First-principles data

Formula & Space group & Method & Result & observed \\
\hline
Co₃H & P6₃22, #182 & r2SCAN meta-GGA & D_calc 8.74 g/cm³; energy relative to competing phases 58 meV per atom; E_coh per atom 4.07 eV per atom; DOS(E_F) 0.56 per eV per atom & - \\
Li2Ni6B & P4/mmm & r2SCAN meta-GGA & theoretical E_g 0.0 eV & - \\
Sr₃La₂I₆Br₆ & P6/m, #175 & r2SCAN+rVV10 & average volume per atom 61 Å³ per atom & - \\
CrSi₂ & I4/mmm, #139 & r2SCAN meta-GGA & G-modulus 191 GPa; Young's modulus E 442 GPa & CrSi2 (P6222): shear modulus = 147 GPa, Young's modulus = 347 GPa \\